PbCdSeTe [R3m], Sb replacing Te, under +3% of biaxial strain in the (0001) plane (on the ordered crystal's own axes), 1 in 7; DFT-PBE (remark: doubtful: it includes the strain energy of another functional's geometry); substitutional energy 1.21 eV
MgNb₂O₆ [P-42₁m], Ir replacing Nb (site 1 of 2), 1 in 8; optB86b-vdW (remark: doubtful: it includes the strain energy of another functional's geometry); substitutional energy 7.97 eV